First-principles data

LDA run on Sr2Mn2O5 (P4/mmm), started as P4/mmm (remark: not the ground state) finished: net magnetization = 0.77 μ_B/atom
PBEsol run on Ti2WHfO8 (Cmmm), -3% uniaxial strain along [100] finished: net magnetization = 0.11 μ_B/atom
PBE+U run on R-phase bismuth ferrite, +0.75% biaxial strain in the (0001) plane finished: net magnetization = 0.00 μ_B/atom [experiment: BiFeO3 (perovskite): saturation moment per atom 0.01 μB (in a saturating field, 5 K, weak ferromagnetism of canted antiferromagnet, epitaxial film, SQUID magnetometry)]
PBEsol run on LiFeF4 (I41/amd) (remark: not the ground state) finished: net magnetization = 0.83 μ_B/atom
PBE run on Fe2Co3Pt3 (P-4m2), +0.8% biaxial strain in the (001) plane finished: net magnetization = 1.54 μ_B/atom
PBE+U run on V2AgLiF8 (Cmcm) finished: net magnetization = 0.33 μ_B/atom
vdW-DF-C09 run on NiCoI4 (C2/m), +2% biaxial strain in the (100) plane finished: net magnetization = 0.50 μ_B/atom
r²SCAN run on Fe2BiLaO6 (R3), spins ferromagnetic finished: net magnetization = 1.00 μ_B/atom